Simulation summary

Q: What does r2SCAN+rVV10 give for the (010) face of Ca2GeS4 (Pnma) (terminated by half a plane of Ca, with S beneath, from the bulk band edges)?
A: The ionization energy is 5.49 eV.

Q: What does DFT (r2SCAN) give for the (10-1) face of X1-Lu2O5Si (O-terminated, with O, O and Lu beneath, from the bulk band edges)?
A: The ionization energy is 6.98 eV.